Relaxed structures from a DFT study of interstitial Li at the P core of the 90° Shockley partial in GaP (F-43m)

They can include metastable forms and reference structures, such as a clean host or a free molecule. Learned potentials proposed many of the starting structures, and made any amorphous part.

The defect in the dipole's cell (Ga288LiP288, charge -3), relaxed in r2SCAN:
577
Lattice="18.8726 -18.9398 0.0166 21.1277 18.9398 -0.0294 0 0 15.4207" pbc="T T T"
P 19.65 -16.173 0.027
Ga 21.848 -15.37 0.022
P 15.068 -13.02 0.014
P 21.751 -13.006 0.012
Ga 17.297 -12.226 0.015
P 10.555 -9.863 0.015
P 17.274 -9.856 0.009
Ga 19.505 -9.067 0.007
P 19.545 -6.702 0.007
Ga 8.267 -5.877 0.014
Ga 15.095 -5.902 0.002
Ga 21.777 -5.905 0.003
Ga 28.39 -5.933 0.009
P 28.455 -3.575 0.002
P 8.183 -3.515 0.015
P 21.902 -3.542 0.002
Ga 3.674 -2.752 0.022
Ga 17.488 -2.755 0.003
Ga 24.142 -2.742 -0.005
P 17.811 -0.404 0.004
Ga 20.041 0.407 -0.005
P 34.08 2.698 0
P 20.318 2.764 -0.005
Ga 29.429 3.47 0.024
Ga 36.299 3.548 -0.003
Ga 15.994 3.618 -0.003
Ga 22.562 3.566 -0.01
P 22.673 5.928 -0.007
P 29.425 5.868 -0.004
P 16.067 5.958 -0.005
Ga 18.272 6.731 -0.006
Ga 24.916 6.71 -0.009
Ga 31.675 6.676 -0.009
P 11.665 9.073 -0.015
P 18.295 9.08 -0.007
P 24.952 9.078 -0.009
Ga 13.885 9.815 -0.006
Ga 20.505 9.872 -0.008
Ga 27.19 9.867 -0.006
P 13.869 12.147 0.009
P 20.475 12.227 -0.009
P 27.168 12.237 -0.012
Ga 22.686 13.023 -0.01
P 22.591 15.38 -0.01
Ga 18.146 16.151 -0.024
Ga 30.696 -2.889 0.131
P 3.348 -0.395 0.088
Ga 1.111 0.405 0.052
Ga 7.606 0.399 0.051
Ga 13.376 0.597 0.236
P 31.301 -0.599 0.545
Ga 11.158 0.594 1.298
P 33.333 -0.598 1.639
P 11.77 -3.43 1.79
P 10.547 2.839 1.826
P 16.316 -16.183 1.949
P 18.422 -13.014 1.942
P 25.042 -12.968 1.915
Ga 13.897 -12.27 1.94
Ga 20.639 -12.22 1.938
P 13.903 -9.876 1.933
P 20.613 -9.858 1.933
P 27.218 -9.84 1.913
Ga 16.146 -9.076 1.938
Ga 22.829 -9.053 1.931
Ga 29.435 -9.101 1.927
Ga 9.437 -9.035 1.946
P 29.43 -6.77 1.937
P 16.191 -6.7 1.941
P 22.866 -6.697 1.929
P 9.45 -6.635 1.937
Ga 18.438 -5.914 1.935
Ga 25.088 -5.907 1.925
Ga 11.708 -5.819 1.875
P 18.566 -3.548 1.938
P 25.193 -3.55 1.922
Ga 33.768 -2.914 1.901
Ga 27.422 -2.779 1.939
Ga 14.117 -2.698 1.905
Ga 20.818 -2.745 1.926
P 21.125 -0.391 1.911
P 27.726 -0.428 1.885
Ga 23.398 0.406 1.869
Ga 37.774 0.393 1.924
P 4.08 2.77 1.93
P 17.03 2.765 1.923
P 23.678 2.764 1.903
Ga 32.807 3.394 1.917
Ga 25.961 3.529 1.897
Ga 6.244 3.624 1.893
Ga 19.244 3.563 1.925
Ga 12.709 3.681 1.896
P 32.784 5.818 1.913
P 19.352 5.924 1.923
P 26.041 5.907 1.907
P 12.759 6.007 1.919
Ga 14.977 6.727 1.923
Ga 21.575 6.719 1.922
Ga 28.301 6.682 1.927
Ga 8.367 6.762 1.873
P 14.985 9.063 1.928
P 21.612 9.081 1.921
P 28.328 9.074 1.919
Ga 17.187 9.856 1.921
Ga 23.839 9.876 1.92
P 17.153 12.202 1.919
P 23.817 12.241 1.919
Ga 19.349 13.007 1.915
Ga 26.046 13.046 1.921
P 19.25 15.36 1.91
Ga 21.437 16.17 1.91
P 21.139 18.532 1.917
Ga 18.528 -15.376 1.951
Ga 31.652 -6.078 1.975
P 31.631 -3.776 2.045
P 4.84 -3.528 1.954
Ga 7.068 -2.681 1.983
P 14.623 -0.382 1.976
Ga 4.481 0.414 1.995
Ga 16.816 0.4 1.952
P 30.462 2.66 1.986
P 6.762 -0.323 2.106
Ga 29.945 0.314 2.205
P 11.311 -0.347 3.521
Ga 26.13 -9.062 3.846
P 12.809 -6.643 3.834
P 21.894 -3.549 3.849
Ga 24.129 -2.749 3.846
Ga 10.755 -2.642 3.769
P 24.394 -0.393 3.822
P 36.63 -0.425 3.78
Ga 34.279 0.289 3.82
Ga 26.634 0.4 3.8
P 27.034 2.747 3.85
P 34.009 2.666 3.827
P 13.735 2.771 3.812
P 20.332 2.762 3.846
P 7.283 2.896 3.841
Ga 36.25 3.509 3.833
Ga 15.943 3.552 3.846
Ga 22.578 3.558 3.838
Ga 9.477 3.67 3.771
P 22.688 5.926 3.842
P 9.465 6.008 3.792
Ga 24.932 6.714 3.84
Ga 31.659 6.653 3.842
Ga 11.67 6.762 3.843
P 11.665 9.093 3.845
P 24.974 9.091 3.842
Ga 20.493 9.86 3.847
Ga 27.216 9.9 3.847
P 20.46 12.217 3.844
P 27.222 12.29 3.843
Ga 16.047 12.982 3.85
Ga 22.671 13.013 3.843
P 22.566 15.371 3.838
Ga 18.124 16.166 3.829
P 19.653 -16.175 3.873
Ga 21.854 -15.37 3.873
P 15.045 -13.055 3.864
P 21.748 -13.01 3.864
Ga 17.279 -12.247 3.866
Ga 23.951 -12.206 3.856
P 10.552 -9.88 3.869
P 17.266 -9.877 3.861
P 23.92 -9.851 3.855
Ga 19.497 -9.079 3.859
Ga 12.783 -9.042 3.854
P 19.543 -6.715 3.856
P 26.148 -6.716 3.854
Ga 28.366 -5.957 3.864
Ga 15.073 -5.88 3.866
Ga 21.771 -5.908 3.853
Ga 8.339 -5.776 3.871
P 28.421 -3.619 3.869
P 34.84 -3.615 3.87
P 15.17 -3.508 3.874
P 8.364 -3.361 3.877
Ga 3.644 -2.762 3.867
Ga 30.611 -2.803 3.943
Ga 17.461 -2.741 3.862
P 3.322 -0.402 3.867
P 17.803 -0.391 3.911
Ga 1.091 0.401 3.854
Ga 13.519 0.391 3.886
Ga 20.055 0.404 3.861
Ga 29.353 3.489 3.902
P 16.04 5.912 3.852
P 29.399 5.877 3.874
Ga 18.252 6.705 3.85
P 18.281 9.062 3.85
Ga 13.89 9.815 3.865
P 13.872 12.137 3.887
P 31.005 -0.531 4.036
Ga 7.743 0.592 4.104
Ga 9.955 0.589 5.167
Ga 37.744 0.373 5.72
P 10.522 2.836 5.681
Ga 12.722 3.591 5.746
Ga 8.37 6.752 5.734
P 21.15 18.539 5.747
P 16.295 -16.2 5.784
Ga 18.514 -15.392 5.795
P 18.411 -13.026 5.794
P 25.039 -12.97 5.795
Ga 13.896 -12.279 5.79
Ga 20.631 -12.23 5.791
P 13.9 -9.885 5.778
P 20.603 -9.867 5.788
P 27.22 -9.846 5.77
Ga 16.143 -9.087 5.786
Ga 22.818 -9.061 5.779
Ga 29.433 -9.088 5.785
Ga 9.435 -9.045 5.797
P 29.43 -6.759 5.792
P 16.192 -6.714 5.78
P 22.848 -6.705 5.782
P 9.448 -6.644 5.796
Ga 31.642 -6.012 5.822
Ga 18.438 -5.924 5.782
Ga 25.068 -5.917 5.778
Ga 11.703 -5.826 5.779
P 31.629 -3.705 5.849
P 4.813 -3.554 5.785
P 18.566 -3.562 5.777
P 25.158 -3.564 5.781
P 11.757 -3.432 5.777
Ga 20.814 -2.757 5.775
Ga 27.38 -2.788 5.786
Ga 33.77 -2.796 5.818
Ga 7.027 -2.697 5.784
Ga 14.076 -2.679 5.823
P 33.474 -0.501 5.824
P 21.114 -0.403 5.778
P 27.585 -0.436 5.75
Ga 4.311 0.403 5.822
Ga 16.665 0.405 5.833
Ga 23.344 0.413 5.759
P 30.444 2.61 5.841
P 4.068 2.772 5.787
P 17.012 2.758 5.779
P 23.655 2.768 5.775
Ga 32.818 3.419 5.764
Ga 19.24 3.548 5.772
Ga 6.243 3.622 5.788
Ga 25.924 3.551 5.777
P 32.778 5.825 5.775
P 12.75 5.945 5.757
P 19.35 5.913 5.774
P 26.028 5.922 5.778
Ga 14.961 6.709 5.781
Ga 21.576 6.707 5.771
Ga 28.287 6.694 5.798
P 14.978 9.053 5.795
P 21.61 9.07 5.771
P 28.322 9.08 5.782
Ga 17.181 9.854 5.778
Ga 23.836 9.862 5.77
P 17.148 12.203 5.78
P 23.808 12.226 5.766
Ga 19.344 13.011 5.769
Ga 26.033 13.026 5.765
P 19.246 15.366 5.76
Ga 21.435 16.175 5.763
P 6.497 -0.38 5.855
P 14.371 -0.324 5.942
Ga 29.852 0.159 5.907
Li 32.191 1.064 7.203
P 9.803 -0.37 7.369
Ga 10.404 -2.666 7.615
Ga 9.492 3.643 7.623
P 19.641 -16.18 7.725
Ga 21.841 -15.378 7.725
P 15.052 -13.044 7.722
P 21.744 -13.015 7.718
Ga 17.283 -12.24 7.722
Ga 23.937 -12.186 7.71
P 10.548 -9.885 7.726
P 17.263 -9.87 7.718
P 23.91 -9.841 7.709
Ga 12.788 -9.072 7.708
Ga 19.494 -9.077 7.715
Ga 26.124 -9.069 7.696
P 12.834 -6.687 7.686
P 19.531 -6.713 7.715
P 26.133 -6.728 7.704
Ga 28.346 -5.971 7.713
Ga 8.266 -5.879 7.724
Ga 15.091 -5.91 7.71
Ga 21.76 -5.915 7.711
P 21.87 -3.555 7.712
P 28.391 -3.642 7.712
P 34.842 -3.616 7.743
P 8.182 -3.516 7.723
P 15.218 -3.547 7.705
Ga 3.668 -2.752 7.724
Ga 17.487 -2.76 7.709
Ga 24.099 -2.753 7.703
P 17.812 -0.41 7.709
P 24.349 -0.396 7.705
P 36.85 -0.437 7.718
Ga 34.613 0.212 7.741
Ga 1.086 0.397 7.73
Ga 20.042 0.403 7.697
Ga 26.587 0.397 7.672
P 27.014 2.74 7.711
P 34.062 2.667 7.707
P 7.335 2.784 7.694
P 20.319 2.759 7.705
P 13.808 2.894 7.7
Ga 36.292 3.523 7.692
Ga 15.999 3.614 7.707
Ga 22.563 3.558 7.707
P 22.675 5.922 7.705
P 29.395 5.859 7.731
P 9.461 5.984 7.656
P 16.07 5.955 7.708
Ga 31.652 6.646 7.712
Ga 11.672 6.736 7.681
Ga 18.276 6.73 7.702
Ga 24.917 6.706 7.71
P 11.668 9.072 7.686
P 18.296 9.08 7.703
P 24.952 9.074 7.704
Ga 13.878 9.844 7.72
Ga 20.506 9.872 7.699
Ga 27.19 9.863 7.712
P 13.853 12.182 7.746
P 20.471 12.228 7.695
P 27.167 12.235 7.7
Ga 16.046 12.989 7.714
Ga 22.683 13.022 7.695
P 22.585 15.381 7.689
Ga 18.142 16.14 7.703
Ga 30.594 -2.888 7.781
P 3.331 -0.396 7.78
Ga 7.603 0.398 7.757
Ga 29.337 3.461 7.755
P 30.781 -0.616 7.905
Ga 13.38 0.595 7.943
Ga 11.16 0.594 9.005
P 11.77 -3.432 9.498
P 10.548 2.84 9.535
P 18.422 -13.016 9.647
P 25.042 -12.971 9.622
Ga 20.638 -12.225 9.644
P 13.901 -9.883 9.642
P 20.605 -9.864 9.641
P 27.222 -9.843 9.619
Ga 16.143 -9.08 9.648
Ga 22.819 -9.065 9.639
Ga 29.446 -9.106 9.628
P 29.441 -6.778 9.627
P 22.845 -6.71 9.638
P 9.449 -6.638 9.646
Ga 18.432 -5.919 9.646
Ga 25.064 -5.929 9.631
Ga 11.707 -5.822 9.582
P 25.144 -3.574 9.63
Ga 20.801 -2.752 9.642
Ga 27.361 -2.803 9.622
Ga 14.118 -2.7 9.614
P 27.562 -0.444 9.606
P 33.391 -0.431 9.628
Ga 23.305 0.414 9.634
Ga 37.847 0.398 9.647
P 4.075 2.769 9.635
P 17.032 2.759 9.634
P 23.655 2.765 9.642
Ga 6.242 3.621 9.6
Ga 19.246 3.558 9.637
Ga 12.71 3.683 9.605
P 32.782 5.804 9.631
P 19.354 5.919 9.631
P 26.032 5.913 9.643
P 12.759 6.009 9.627
Ga 14.976 6.731 9.633
Ga 21.575 6.718 9.632
Ga 8.369 6.761 9.581
P 14.985 9.069 9.64
P 21.613 9.081 9.629
P 28.327 9.066 9.642
Ga 17.19 9.856 9.633
Ga 23.838 9.878 9.63
P 17.159 12.2 9.632
P 23.817 12.243 9.626
Ga 19.355 13.004 9.628
Ga 26.044 13.049 9.63
P 19.266 15.354 9.626
Ga 21.45 16.166 9.621
P 21.19 18.53 9.634
P 16.321 -16.185 9.654
Ga 18.531 -15.378 9.653
Ga 13.896 -12.279 9.653
Ga 9.435 -9.04 9.656
P 16.185 -6.704 9.651
Ga 31.632 -5.962 9.697
P 18.553 -3.554 9.652
P 4.837 -3.526 9.659
Ga 7.066 -2.68 9.69
Ga 33.77 -2.725 9.658
P 14.624 -0.383 9.686
P 21.065 -0.394 9.651
Ga 4.47 0.413 9.693
Ga 16.82 0.396 9.662
P 30.471 2.602 9.689
Ga 32.843 3.376 9.651
Ga 25.938 3.539 9.651
Ga 28.298 6.67 9.665
P 31.607 -3.628 9.758
P 6.755 -0.322 9.811
Ga 29.82 0.259 9.826
P 11.31 -0.347 11.229
Ga 34.565 0.351 11.422
P 12.808 -6.641 11.543
P 28.334 -3.747 11.534
Ga 10.754 -2.642 11.477
Ga 26.565 0.372 11.51
P 13.734 2.771 11.521
Ga 36.302 3.55 11.549
Ga 9.476 3.672 11.48
P 9.466 6.01 11.502
P 19.652 -16.173 11.583
Ga 21.853 -15.373 11.582
P 15.076 -13.021 11.576
P 21.745 -13.015 11.573
Ga 17.301 -12.228 11.575
Ga 23.948 -12.218 11.564
P 10.553 -9.878 11.578
P 17.276 -9.862 11.572
P 23.909 -9.867 11.564
Ga 19.504 -9.073 11.57
Ga 26.118 -9.094 11.552
Ga 12.786 -9.039 11.562
P 26.119 -6.758 11.557
P 19.542 -6.711 11.569
Ga 28.342 -6.059 11.551
Ga 15.073 -5.879 11.577
Ga 21.767 -5.912 11.566
Ga 8.339 -5.774 11.579
P 21.881 -3.553 11.566
P 34.865 -3.604 11.557
P 15.168 -3.507 11.586
P 8.363 -3.359 11.585
Ga 3.651 -2.76 11.579
Ga 24.11 -2.761 11.559
Ga 17.457 -2.742 11.579
P 3.341 -0.399 11.584
P 17.786 -0.392 11.636
P 24.345 -0.403 11.567
P 36.81 -0.411 11.569
Ga 1.118 0.407 11.575
Ga 13.518 0.391 11.595
Ga 20.03 0.407 11.601
P 27.056 2.711 11.579
P 34.092 2.711 11.561
P 20.323 2.764 11.568
P 7.281 2.897 11.55
Ga 29.415 3.415 11.632
Ga 15.942 3.548 11.554
Ga 22.565 3.567 11.566
P 29.421 5.83 11.599
P 16.041 5.907 11.557
P 22.681 5.933 11.561
Ga 18.253 6.699 11.557
Ga 24.924 6.727 11.562
Ga 31.672 6.655 11.557
Ga 11.672 6.766 11.553
P 11.667 9.098 11.555
P 18.286 9.054 11.555
P 24.971 9.101 11.557
Ga 13.886 9.839 11.566
Ga 20.496 9.858 11.557
Ga 27.214 9.906 11.559
P 13.872 12.172 11.579
P 20.469 12.214 11.555
P 27.221 12.295 11.553
Ga 16.059 12.993 11.556
Ga 22.678 13.014 11.553
P 22.577 15.372 11.551
Ga 18.158 16.167 11.55
Ga 30.47 -2.896 11.695
Ga 7.739 0.592 11.811
P 29.907 -0.597 12.195
Ga 9.953 0.588 12.875
P 27.857 -0.583 13.227
P 33.551 -0.443 13.355
P 10.519 2.836 13.39
Ga 8.372 6.752 13.446
P 16.321 -16.177 13.514
Ga 18.533 -15.377 13.514
P 18.424 -13.013 13.507
P 25.04 -12.969 13.506
Ga 13.941 -12.224 13.501
Ga 20.641 -12.224 13.504
P 20.608 -9.862 13.499
P 13.922 -9.846 13.489
P 27.223 -9.844 13.481
Ga 16.162 -9.063 13.498
Ga 22.822 -9.064 13.491
Ga 29.44 -9.09 13.502
Ga 9.437 -9.039 13.504
P 29.438 -6.758 13.502
P 16.202 -6.697 13.492
P 22.851 -6.709 13.493
P 9.448 -6.639 13.505
Ga 31.652 -6.015 13.525
Ga 18.447 -5.914 13.496
Ga 25.072 -5.939 13.488
Ga 11.703 -5.823 13.489
P 4.816 -3.551 13.499
P 18.572 -3.553 13.494
P 25.151 -3.588 13.488
P 11.756 -3.43 13.487
Ga 27.374 -2.884 13.455
Ga 20.82 -2.751 13.497
Ga 33.767 -2.807 13.465
Ga 7.03 -2.695 13.496
Ga 14.073 -2.678 13.535
P 21.119 -0.397 13.509
Ga 4.318 0.406 13.543
Ga 23.351 0.418 13.503
Ga 37.846 0.406 13.485
P 4.067 2.774 13.5
P 17.005 2.759 13.492
P 23.665 2.772 13.49
Ga 32.942 3.522 13.493
Ga 6.243 3.623 13.5
Ga 12.719 3.592 13.457
Ga 19.231 3.552 13.489
Ga 25.942 3.55 13.477
P 12.748 5.947 13.469
P 19.346 5.915 13.487
P 26.034 5.922 13.487
P 32.84 5.9 13.486
Ga 14.961 6.705 13.482
Ga 21.569 6.714 13.485
Ga 28.297 6.689 13.497
P 14.981 9.049 13.486
P 21.609 9.075 13.485
P 28.326 9.078 13.487
Ga 17.188 9.841 13.48
Ga 23.834 9.87 13.483
P 17.165 12.187 13.473
P 23.809 12.231 13.48
Ga 19.358 13.006 13.481
Ga 26.034 13.031 13.476
P 19.27 15.362 13.477
Ga 21.457 16.176 13.482
P 21.214 18.544 13.492
P 31.626 -3.682 13.559
P 6.501 -0.378 13.57
Ga 16.652 0.407 13.553
P 30.7 2.681 13.569
P 14.362 -0.323 13.657
Ga 31.371 0.369 13.764
P 9.804 -0.369 15.08
Ga 10.405 -2.665 15.327
Ga 34.551 0.339 15.299
Ga 26.857 0.387 15.31
Ga 9.492 3.642 15.335
Ga 23.946 -12.175 15.422
P 23.924 -9.826 15.421
Ga 12.796 -9.057 15.42
Ga 26.141 -9.049 15.409
P 12.837 -6.676 15.398
P 26.167 -6.698 15.417
P 34.859 -3.642 15.387
P 15.219 -3.541 15.418
P 24.528 -0.395 15.353
P 36.781 -0.421 15.395
P 27.105 2.743 15.371
P 7.334 2.785 15.406
P 13.804 2.894 15.411
P 9.46 5.983 15.369
Ga 11.67 6.735 15.395
Ga 16.061 12.957 15.395
